Calculated properties

a-InZnO (In:Zn = 5:1), In atom (bonded to 6 O; 3.59 Å from the defect) at interstitial H (charge -1; as H on metal; nearest metals In at 1.9 Å, In at 1.9 Å, In at 3.2 Å, In at 3.2 Å and In at 3.5 Å) | DFT (r2SCAN) (remark: such values missed their lab check, which had only other elements; a learned potential made the glass; usually not the lowest form at this charge; includes a lasting rearrangement of the glass) | ¹¹⁵In quadrupolar coupling constant C_Q -258 MHz | electric field gradient asymmetry parameter 0.87